Relaxed structures from a DFT study of these cases:
- a Ga vacancy with added H near the interface of amorphous HfO2 on amorphous InGaZnO4
- a Ga vacancy near the interface of amorphous HfO2 on amorphous InGaZnO4

They can include metastable forms and reference structures, such as a clean host or a free molecule. Learned potentials proposed many of the starting structures, and made any amorphous part.

A periodic cell (Ga19HHf40In20O160Zn20, charge -2), relaxed in r2SCAN:
260
Lattice="11 0 0 0 11 0 0 0 26.3517" pbc="T T T"
O 7.939 1.052 0.029
O 6.092 8.388 0.08
In 1.749 9.32 0.23
O 4.392 5.706 0.425
O 5.229 0.087 0.453
Ga 0.867 4.343 0.706
O 3.463 8.265 0.659
In 9.596 2.121 0.922
O 10.378 5.589 0.855
Zn 5.263 2.028 0.999
O 0.223 7.959 1.12
O 7.65 9.785 1.51
Zn 6.992 7.466 1.576
O 7.192 5.4 1.688
In 4.892 9.561 1.799
O 0.768 10.291 1.844
In 1.901 1.05 1.897
In 9.713 9.549 1.869
O 0.745 2.831 1.961
O 1.85 5.37 1.972
Zn 7.301 0.6 2.059
O 3.676 2.167 2.18
Ga 9.011 5.504 2.217
In 3.663 6.591 2.204
O 6.663 2.413 2.333
O 8.793 7.444 2.292
Ga 0.675 6.78 2.481
O 9.245 3.655 2.638
O 9.291 0.832 2.659
O 3.24 10.476 2.749
O 5.381 7.742 2.772
Zn 2.988 3.785 2.891
Zn 6.239 4.183 2.964
O 2.017 7.836 3.113
O 5.87 10.853 3.378
O 4.534 4.888 3.46
O 10.476 5.924 3.624
Ga 1.706 9.636 3.561
Zn 4.258 0.936 3.701
In 0.112 3.831 3.791
Zn 8.215 2.41 3.881
O 10.325 9.264 3.917
O 1.242 0.616 4.087
O 7.667 5.969 4.524
In 9.136 7.58 4.537
In 10.233 0.307 4.641
O 2.004 4.001 4.551
In 5.786 7.175 4.759
Ga 6.858 10.369 4.827
O 3.668 6.813 4.945
O 6.781 3.26 4.978
O 7.298 8.637 4.954
O 8.204 0.649 5.224
O 10.195 2.598 5.172
O 2.319 9.532 5.338
O 3.757 1.754 5.362
In 3.631 4.808 5.571
Ga 7.263 4.782 5.884
In 2.074 0.589 6.096
Zn 5.442 2.145 6.073
Ga 3.008 8.037 6.113
O 5.978 0.083 6.288
O 5.638 5.577 6.303
O 9.881 7.476 6.49
O 0.053 10.628 6.524
O 4.793 8.445 6.695
Ga 10.63 3.042 6.928
Ga 7.746 0.934 7.102
Zn 0.301 8.703 7.067
O 0.064 4.764 7.34
O 8.313 4.832 7.383
O 1.822 7.444 7.365
Ga 4.926 10.112 7.469
O 1.008 1.912 7.575
O 3.233 4.475 7.566
Ga 9.708 6.067 7.639
O 9.202 2.136 7.742
O 6.49 2.231 7.682
Zn 5.6 6.947 7.714
O 3.2 10.721 7.714
O 8.517 10.521 7.994
Zn 1.679 5.617 8.136
In 10.425 0.378 8.442
O 7.209 7.25 8.695
In 7.801 3.432 8.953
O 0.634 9.581 8.975
O 5.851 10.423 8.986
Zn 2.037 2.327 9.139
O 4.483 6.448 9.181
Ga 4.167 4.525 9.26
O 10.219 6.65 9.287
In 7.608 9.172 9.276
Ga 2.436 10.075 9.295
Zn 5.495 1.343 9.475
O 3.955 2.662 9.551
O 6.065 4.478 10.005
O 3.676 8.961 10.042
O 2.435 5.278 10.059
O 2.155 0.575 10.244
O 10.017 1.021 10.349
O 7.157 1.939 10.3
Ga 3.158 7.129 10.429
O 8.975 4.034 10.601
In 6.308 6.582 10.563
Ga 0.101 8.773 10.622
Ga 9.617 5.783 10.749
O 9.229 9.069 10.668
O 1.309 2.797 10.928
O 1.48 7.632 11.025
O 6.466 8.734 11.084
Ga 4.919 9.786 11.238
O 4.994 0.618 11.309
In 8.347 0.661 11.449
Zn 0.584 0.833 11.534
In 3.367 1.85 11.587
Zn 6.729 3.348 11.703
Ga 1.667 4.433 11.661
O 8.148 6.453 11.66
O 4.501 6.714 11.792
O 10.964 5.273 11.921
O 0.37 9.976 12.01
O 3.446 3.913 12.205
In 9.792 3.299 12.454
H 1.878 7.189 12.533
In 8.443 8.51 12.572
O 7.896 2.208 12.888
Ga 4.41 5.272 12.887
O 4.274 9.411 12.944
O 7.684 10.511 12.996
O 10.728 1.633 13.152
O 6.139 4.548 13.152
O 2.603 1.041 13.354
O 2.064 6.664 13.372
O 10.268 7.585 13.433
O 1.116 3.975 13.632
Zn 0.529 9.027 13.562
Zn 7.726 5.802 13.7
Zn 5.586 8.411 13.78
O 7.212 7.622 13.937
O 9.353 4.663 13.993
Hf 0.166 5.834 14.089
Zn 3.285 10.412 14.214
Hf 1.278 2.115 14.435
Hf 7.32 0.897 14.6
O 4.273 5.607 14.725
O 1.865 8.912 14.871
O 5.55 2.273 15.068
Hf 3.035 7.248 15.293
Hf 5.643 4.249 15.373
O 8.668 10.799 15.496
O 0.604 0.321 15.561
O 8.369 2.363 15.635
O 4.744 8.287 15.552
O 7.324 5.178 15.704
O 1.632 5.811 15.732
O 5.918 10.84 15.746
O 2.773 2.608 15.877
O 10.976 2.781 15.93
O 10.187 5.985 15.931
O 3.21 10.801 16.128
Hf 9.195 4.207 16.153
Hf 9.86 1.042 16.426
Hf 4.461 1.277 16.533
Hf 1.28 9.797 16.75
O 7.559 7.835 16.903
Hf 6.018 9.131 16.99
O 10.822 8.239 17.105
O 2.449 7.841 17.201
O 5.353 4.312 17.327
Hf 0.611 6.398 17.398
Hf 1.712 3.266 17.508
O 10.891 4.319 17.674
O 10.353 10.552 17.779
O 5.857 1.516 18.032
O 8.316 4.539 17.957
Hf 6.796 6.085 18.071
O 5.203 7.502 18.052
Hf 9.031 8.677 18.092
O 9.305 1.881 18.26
O 3.447 2.266 18.304
O 7.565 10.086 18.318
O 2.147 10.247 18.448
O 2.118 5.106 18.521
O 4.936 10.042 18.557
O 0.981 1.925 18.748
Hf 3.552 8.509 19.017
Hf 5.233 3.247 19.14
Hf 9.795 3.666 19.247
O 8.164 7.131 19.21
O 10.625 6.194 19.307
Hf 9.855 0.383 19.622
Hf 6.309 0.27 19.684
Hf 2.596 0.821 19.726
O 5.862 5.286 19.681
O 1.711 7.759 19.741
O 10.015 9.057 19.91
O 6.859 2.519 20.176
Hf 1.393 5.74 20.328
O 4.587 1.281 20.401
O 8.678 4.722 20.52
O 8.167 0.054 20.698
O 0.597 0.171 20.684
O 9.734 2.139 20.749
O 0.401 4.034 20.707
O 4.294 7.613 20.688
O 3.02 9.921 20.66
O 4.172 3.84 20.78
Hf 9.282 6.618 20.896
Hf 0.832 9.101 21.044
O 2.299 2.021 21.403
Hf 4.695 5.729 21.547
O 6.024 9.951 21.456
Hf 7.541 3.568 21.741
O 0.164 7.024 21.75
O 7.963 7.818 21.84
Hf 0.403 2.264 21.869
O 2.558 5.909 21.955
Hf 4.152 2.344 22.315
O 6.527 5.232 22.266
Hf 4.222 9.228 22.262
Hf 7.944 9.773 22.316
O 10.119 9.555 22.545
O 2.112 8.665 22.622
O 4.05 0.236 22.849
O 8.953 5.606 22.848
O 6.189 2.433 22.887
O 5.121 7.397 23.105
O 8.764 2.881 23.218
O 4.179 4.293 23.2
Hf 1.552 6.93 23.418
O 0.629 0.826 23.453
O 0.438 3.413 23.523
Hf 7.264 6.742 23.557
O 8.546 0.137 23.942
O 7.296 8.791 24.068
O 3.288 2.14 24.304
Hf 9.704 4.419 24.335
Hf 10.419 10.417 24.351
Hf 7.37 1.981 24.548
O 3.997 9.276 24.517
O 6.152 0.318 24.561
O 0.109 6.019 24.589
O 2.971 6.325 24.684
Hf 4.155 0.253 24.869
O 5.917 5.838 24.882
O 0.628 8.635 24.883
Hf 1.218 2.059 25
Hf 4.004 4.336 25.161
O 8.506 6.393 25.236
Hf 4.593 7.406 25.307
O 8.219 3.635 25.546
O 5.57 3.072 25.739
Hf 7.292 10.021 25.765
O 10.828 0.785 25.918
O 10.734 3.32 25.916
Hf 10.176 7.281 25.853
O 9.317 9.263 25.882
O 2.253 3.7 25.999
O 2.408 0.392 26.104
Zn 6.813 4.786 26.257

A periodic cell (Ga19HHf40In20O160Zn20, charge -2), relaxed in r2SCAN:
260
Lattice="11 0 0 0 11 0 0 0 26.3517" pbc="T T T"
O 7.833 1.05 0.052
O 6.018 8.397 0.107
In 1.693 9.317 0.236
O 4.357 5.714 0.432
O 5.148 0.094 0.453
Ga 0.842 4.352 0.716
O 3.408 8.27 0.669
In 9.487 2.176 0.886
O 10.338 5.603 0.903
Zn 5.203 2.033 0.992
O 0.181 7.969 1.124
O 7.593 9.787 1.532
Zn 6.963 7.524 1.606
O 7.155 5.44 1.713
In 4.818 9.576 1.81
O 0.716 10.307 1.847
In 1.848 1.06 1.897
In 9.667 9.575 1.872
O 0.734 2.869 1.993
O 1.822 5.392 1.971
Zn 7.239 0.608 2.064
O 3.628 2.171 2.188
In 3.628 6.609 2.213
O 6.604 2.438 2.332
Ga 8.967 5.537 2.274
O 8.768 7.481 2.321
Ga 0.636 6.788 2.48
O 9.237 0.868 2.642
O 9.2 3.679 2.667
O 5.345 7.77 2.791
O 3.177 10.473 2.798
Zn 2.921 3.787 2.902
Zn 6.174 4.214 2.941
O 1.964 7.851 3.135
O 5.817 10.878 3.393
O 4.475 4.898 3.457
Ga 1.612 9.645 3.588
Zn 4.196 0.949 3.714
O 10.447 5.953 3.654
Zn 8.118 2.452 3.849
In 0.077 3.858 3.81
O 10.311 9.319 3.934
O 1.202 0.647 4.093
O 7.675 6.024 4.531
In 10.18 0.395 4.625
O 1.971 4.054 4.581
In 9.131 7.631 4.566
In 5.79 7.231 4.771
Ga 6.81 10.423 4.85
O 3.673 6.864 4.94
O 6.735 3.328 4.985
O 7.29 8.7 4.982
O 8.143 0.735 5.209
O 10.205 2.659 5.237
O 3.711 1.766 5.379
O 2.152 9.512 5.411
In 3.633 4.853 5.557
Ga 7.271 4.838 5.892
In 2.005 0.646 6.111
Zn 5.389 2.209 6.079
Ga 3 8.056 6.126
O 5.929 0.136 6.314
O 5.643 5.639 6.293
O 9.888 7.543 6.526
O 10.976 10.731 6.509
O 4.766 8.497 6.729
Zn 0.355 8.791 6.932
Ga 10.621 3.118 6.991
Ga 7.718 1.034 7.086
O 8.351 4.889 7.377
O 1.824 7.458 7.38
O 0.033 4.83 7.505
Ga 4.849 10.18 7.479
O 0.987 1.956 7.625
O 3.286 4.521 7.561
O 6.464 2.318 7.67
Ga 9.695 6.181 7.725
Zn 5.582 6.967 7.739
O 3.12 10.771 7.745
O 9.181 2.193 7.771
O 8.441 10.609 7.983
Zn 1.729 5.628 8.125
In 10.37 0.41 8.45
O 7.268 7.204 8.626
O 0.574 9.586 8.89
In 7.805 3.506 8.95
O 5.772 10.476 9.015
Zn 1.999 2.244 9.216
O 4.538 6.439 9.238
In 7.567 9.152 9.17
Ga 4.193 4.519 9.283
Ga 2.358 10.013 9.297
O 10.25 6.804 9.41
Zn 5.492 1.446 9.471
O 3.925 2.65 9.536
O 3.675 8.933 9.949
O 6.108 4.492 10.019
O 2.463 5.298 10.061
O 7.181 1.966 10.269
O 2.101 0.429 10.393
O 10.102 1.042 10.391
Ga 10.94 8.582 10.373
Ga 3.175 7.11 10.456
O 9.141 9.212 10.525
O 9.036 4.031 10.591
In 6.381 6.606 10.606
Ga 9.697 5.753 10.83
O 6.434 8.719 10.936
Ga 4.997 9.851 10.935
O 1.408 2.752 10.987
O 1.52 7.777 10.976
O 5.022 0.637 11.312
In 8.332 0.59 11.306
Zn 0.523 0.436 11.637
In 3.357 1.799 11.637
O 8.248 6.505 11.649
Zn 6.872 3.38 11.722
Ga 1.801 4.398 11.661
O 0.084 5.173 11.902
O 4.498 6.769 11.851
O 3.607 3.917 12.135
O 0.039 9.601 12.087
In 9.977 3.193 12.391
H 4.284 8.385 12.695
In 8.995 8.656 12.681
O 8.062 2.156 12.819
O 4.449 9.351 12.8
Ga 4.479 5.293 12.927
O 7.768 10.473 12.915
Zn 1.198 8.312 13.004
O 10.888 1.511 13.145
O 6.259 4.601 13.126
O 2.775 0.894 13.446
O 10.488 7.341 13.426
O 1.299 3.867 13.579
O 2.196 6.613 13.593
Zn 7.942 5.947 13.673
Zn 6.192 9.061 13.845
O 7.555 7.8 13.874
O 9.463 4.573 13.965
Hf 0.342 5.673 14.129
Zn 3.345 10.226 14.316
Hf 1.4 2.015 14.424
Hf 7.583 0.907 14.532
O 4.364 5.442 14.786
O 1.964 8.895 14.878
O 5.753 2.176 15.058
O 4.745 8.205 15.236
Hf 5.856 4.195 15.292
O 6.382 10.46 15.323
O 9.063 10.92 15.343
Hf 3.085 7.051 15.371
O 0.867 0.371 15.727
O 8.472 2.407 15.682
O 7.424 5.298 15.659
O 2.864 2.614 15.836
O 0.111 2.833 15.87
O 10.288 5.99 15.894
O 1.734 5.525 15.956
Hf 9.235 4.256 16.145
O 3.914 10.674 16.164
Hf 10.056 1.127 16.496
Hf 4.484 1.483 16.525
Hf 1.136 9.635 16.746
Hf 5.669 9.149 16.755
O 7.351 8.068 16.986
O 5.448 4.19 17.241
O 2.291 7.801 17.193
O 10.68 8.201 17.167
Hf 1.741 3.389 17.417
Hf 0.578 6.378 17.457
O 10.86 4.312 17.663
O 4.924 7.384 17.808
O 10.388 10.559 17.835
O 8.294 4.631 17.932
O 5.815 1.419 18.02
Hf 6.699 6.132 18.021
Hf 8.923 8.744 18.132
O 9.32 1.975 18.261
O 3.459 2.365 18.27
O 2.232 10.249 18.272
O 1.032 1.965 18.603
O 2.079 5.129 18.615
O 7.883 10.411 18.59
O 5.073 9.844 18.656
Hf 3.463 8.471 18.995
Hf 5.214 3.254 19.128
O 8.043 7.149 19.174
Hf 9.745 3.789 19.271
O 10.539 6.089 19.328
Hf 9.567 0.451 19.595
Hf 2.501 0.845 19.623
O 5.761 5.314 19.601
O 1.589 7.765 19.724
Hf 6.229 0.215 19.764
O 9.892 8.835 19.992
O 6.808 2.522 20.152
O 4.505 1.269 20.361
Hf 1.317 5.737 20.39
O 8.575 4.79 20.541
O 0.412 0.167 20.577
O 2.891 9.929 20.608
O 0.364 4.003 20.731
O 4.205 7.596 20.657
O 9.598 2.218 20.759
O 4.145 3.83 20.776
O 8.044 0.165 20.94
Hf 9.204 6.711 20.875
Hf 0.713 9.12 21.04
O 2.212 1.977 21.352
O 5.925 9.911 21.484
Hf 4.627 5.719 21.55
Hf 7.507 3.532 21.729
Hf 0.315 2.215 21.838
O 0.095 6.998 21.78
O 7.844 7.82 21.859
O 2.505 5.924 21.992
O 6.461 5.204 22.244
Hf 4.106 9.216 22.235
Hf 4.07 2.325 22.288
Hf 7.846 9.773 22.397
O 2.011 8.681 22.608
O 10.024 9.539 22.575
O 3.966 0.217 22.828
O 6.105 2.416 22.864
O 8.893 5.619 22.88
O 5.035 7.381 23.089
O 4.101 4.28 23.197
O 8.65 2.88 23.28
O 0.561 0.798 23.442
Hf 1.477 6.952 23.445
O 0.339 3.373 23.507
Hf 7.199 6.711 23.546
O 8.467 0.095 24.022
O 7.213 8.743 24.125
O 3.205 2.114 24.276
Hf 9.64 4.41 24.346
Hf 10.354 10.408 24.372
O 3.906 9.262 24.507
O 6.073 0.295 24.55
Hf 7.237 2.001 24.582
O 0.046 6.01 24.613
O 2.908 6.335 24.706
Hf 4.074 0.24 24.851
O 5.845 5.815 24.869
O 0.564 8.622 24.894
Hf 1.151 2.064 24.983
Hf 3.966 4.346 25.159
O 8.431 6.35 25.28
Hf 4.539 7.413 25.305
O 8.191 3.604 25.633
O 5.523 3.044 25.703
Hf 7.231 10.02 25.781
O 10.745 0.815 25.913
O 10.707 3.35 25.93
Hf 10.108 7.265 25.881
O 9.26 9.248 25.917
O 2.219 3.691 25.996
O 2.336 0.385 26.103
Zn 6.837 4.873 26.253

A periodic cell (Ga19Hf40In20O160Zn20, charge +4, net moment 1 μB), relaxed in HSE06:
259
Lattice="11 0 0 0 11 0 0 0 26.3517" pbc="T T T"
O 8.048 1.224 0.011
O 6.118 8.604 0.089
O 4.423 5.968 0.292
In 1.723 9.521 0.303
O 5.246 0.304 0.504
O 3.466 8.498 0.612
Ga 0.796 4.43 0.708
O 10.318 5.67 0.719
In 9.699 2.118 0.996
Zn 5.176 2.212 1.053
O 0.155 8.03 1.203
O 7.219 5.553 1.479
O 7.768 9.934 1.468
Zn 6.928 7.581 1.557
In 4.889 9.761 1.819
O 1.801 5.501 1.929
In 1.911 1.174 2.002
O 0.665 2.891 1.953
In 3.602 6.779 1.99
In 9.71 9.501 2
O 0.774 10.371 1.965
Zn 7.3 0.723 2.075
Ga 9.015 5.593 2.092
O 3.614 2.371 2.308
O 6.553 2.523 2.441
O 8.651 7.459 2.445
O 9.186 3.784 2.597
Zn 6.166 4.363 2.591
Ga 0.678 6.889 2.596
O 5.277 7.899 2.712
O 9.224 1.012 2.794
O 3.274 10.666 2.821
Zn 3.009 4.082 2.922
O 4.608 5.218 3.237
O 2.091 7.892 3.176
O 5.882 10.974 3.404
O 10.429 5.982 3.61
Ga 1.837 9.724 3.609
Zn 4.343 1.194 3.762
In 0.009 3.886 3.785
Zn 8.142 2.567 3.862
O 10.123 9.24 4.035
O 1.205 0.576 4.208
O 1.906 4.116 4.508
In 5.583 6.958 4.538
In 8.886 7.543 4.62
In 10.147 0.299 4.666
O 7.326 5.858 4.904
O 7.013 8.505 4.936
Ga 6.706 10.27 4.879
O 10.138 2.638 5.172
O 8.14 0.395 5.345
O 6.884 3.012 5.261
O 3.764 6.412 5.407
O 2.415 9.454 5.368
O 3.725 2.046 5.5
In 3.413 4.35 5.848
In 2.019 0.499 6.153
Zn 5.485 1.994 6.22
Ga 7.056 4.555 6.183
Ga 2.935 7.875 6.153
O 5.715 10.954 6.304
O 0.011 10.508 6.549
O 9.678 7.373 6.553
Ga 10.592 3.019 6.921
O 4.612 8.309 6.897
Zn 0.157 8.594 6.923
Ga 7.769 0.842 7.106
O 5.375 4.765 7.053
O 1.634 7.379 7.322
O 0.987 1.87 7.452
Ga 4.693 10.016 7.51
O 8.206 4.711 7.618
O 10.906 4.72 7.568
O 9.219 2.024 7.723
Ga 9.524 5.996 7.717
Zn 5.419 6.776 7.682
O 2.893 4.307 7.843
O 2.963 10.579 7.837
O 6.526 1.995 7.866
O 8.39 10.423 8.087
Zn 1.527 5.67 8.267
In 10.364 0.234 8.379
Zn 2.176 2.664 8.733
O 7.023 7.18 8.686
Ga 4.65 4.24 8.845
In 7.976 3.16 9.088
O 0.373 9.3 9.073
O 5.53 10.214 9.118
In 7.328 9.115 9.249
O 4.465 6.103 9.321
O 4.098 2.541 9.397
Ga 2.159 9.838 9.368
O 9.829 6.681 9.48
Zn 5.594 1.177 9.55
O 6.253 4.293 10.03
O 10.046 0.956 10.207
O 3.322 8.637 10.169
O 1.875 5.716 10.256
Ga 10.397 8.317 10.293
O 7.251 1.73 10.437
O 2.07 0.221 10.491
O 1.398 2.8 10.499
In 6.253 6.385 10.509
Ga 3.255 6.835 10.552
O 8.855 9.239 10.772
O 8.961 3.866 10.905
Ga 9.358 5.626 10.94
O 6.135 8.521 11.086
Ga 4.662 9.738 11.137
O 4.884 0.556 11.348
Zn 0.571 1.067 11.334
In 3.267 1.816 11.345
In 8.559 0.519 11.507
Ga 1.449 4.34 11.511
Zn 6.759 3.186 11.718
O 7.923 6.456 11.799
O 0.312 7.786 11.832
O 10.904 5.641 11.964
O 4.392 6.421 12.052
O 3.208 3.834 12.153
In 7.672 8.533 12.582
O 3.967 9.35 12.804
O 10.389 0.846 12.934
In 9.584 3.174 12.935
O 7.846 2.106 13.034
O 0.611 3.411 12.977
O 7.478 10.548 12.967
O 2.384 1.105 13.146
Ga 4.333 4.848 13.087
O 6.104 4.218 13.294
Zn 4.636 7.763 13.508
Hf 10.563 6.745 13.679
O 9.453 8.361 13.696
O 9.132 5.089 13.872
Zn 7.27 5.829 13.871
Zn 9.955 10.24 14.001
Zn 3.232 10.576 13.951
O 6.566 7.635 14.149
O 1.67 5.797 14.214
Hf 1.141 2.014 14.37
Hf 7.091 0.835 14.544
O 1.093 8.116 14.533
O 0.851 9.381 14.61
O 4.427 5.052 14.909
O 5.296 1.791 15.212
O 10.253 2.799 15.173
O 4.255 7.689 15.379
O 8.66 10.911 15.404
Hf 5.887 3.682 15.548
O 1.937 5.832 15.473
O 5.921 10.4 15.48
O 0.39 0.582 15.644
O 2.281 2.889 15.648
O 10.409 6.238 15.685
O 7.777 2.486 15.774
O 2.968 10.766 15.829
Hf 9.379 4.493 15.92
O 7.295 5.18 15.914
Hf 5.963 8.496 16.136
Hf 9.599 1.296 16.463
Hf 3.879 6.127 16.598
Hf 4.648 0.45 16.799
Hf 1.184 10.037 16.777
O 7.766 8.057 16.888
O 4.71 4.056 17.172
O 0.287 4.277 17.217
O 10.887 8.405 17.175
Hf 0.688 6.524 17.274
O 2.473 7.728 17.274
Hf 2.208 3.364 17.517
O 5.452 6.929 17.497
O 4.918 9.596 17.717
O 8.938 4.85 17.799
O 10.452 10.788 17.757
Hf 7.349 6.092 17.971
O 6.002 1.308 18.106
O 3.571 1.894 18.115
O 2.44 5.354 18.105
Hf 9.119 8.974 18.145
O 9.474 2.153 18.25
O 2.317 10.411 18.338
O 8.068 10.62 18.671
O 1.194 2.295 18.848
Hf 3.46 8.626 18.921
Hf 5.374 3.149 19.085
Hf 10.372 3.86 19.119
O 6.401 4.856 19.095
O 10.946 6.152 19.136
O 8.438 7.298 19.189
Hf 9.889 0.597 19.65
O 1.622 8.136 19.731
Hf 2.708 0.929 19.765
Hf 6.656 0.504 19.949
O 3.857 6.901 20.026
O 10.031 9.297 19.971
O 7.045 2.516 20.196
O 8.98 4.758 20.326
Hf 1.775 6.125 20.263
O 4.729 1.431 20.404
O 3.53 10 20.468
O 0.769 0.265 20.587
O 0.824 4.302 20.645
O 10.053 2.384 20.653
O 4.384 3.977 20.669
Hf 9.482 6.627 20.845
O 8.41 0.372 21.061
Hf 0.714 9.295 21.138
O 2.476 2.119 21.445
O 6.221 10.045 21.412
Hf 7.784 3.754 21.649
Hf 4.623 5.807 21.692
O 0.297 7.139 21.657
O 8.208 7.877 21.811
Hf 0.609 2.566 21.881
O 6.601 5.399 22.006
O 2.563 6.017 22.087
Hf 4.324 2.498 22.316
Hf 4.341 9.536 22.319
Hf 8.116 9.813 22.356
O 2.242 8.895 22.518
O 10.253 9.586 22.633
O 8.988 5.559 22.685
O 5.098 7.603 22.735
O 4.248 0.458 22.876
O 6.381 2.634 22.851
O 9.008 2.943 23.094
O 4.244 4.41 23.184
Hf 7.359 6.83 23.412
Hf 1.612 7.178 23.434
O 0.669 1.01 23.452
O 0.602 3.62 23.559
O 8.653 0.177 23.982
O 7.271 8.879 24.007
O 3.35 2.284 24.323
Hf 9.793 4.542 24.299
Hf 7.608 2.037 24.404
Hf 10.543 10.551 24.412
O 0.175 6.192 24.504
O 4.12 9.489 24.477
O 6.251 0.504 24.608
O 3.047 6.564 24.631
O 5.942 6.121 24.715
O 0.748 8.783 24.929
Hf 4.251 0.46 24.952
Hf 1.289 2.175 25.019
O 8.622 6.519 25.032
Hf 3.918 4.541 25.168
O 8.144 3.814 25.268
Hf 4.67 7.64 25.277
Hf 7.41 10.153 25.748
Hf 10.233 7.4 25.801
O 9.373 9.325 25.805
O 5.398 3.409 25.924
O 10.691 3.356 25.891
O 10.956 0.824 25.971
O 2.216 3.867 26.013
Zn 6.78 4.919 26.053
O 2.485 0.549 26.171
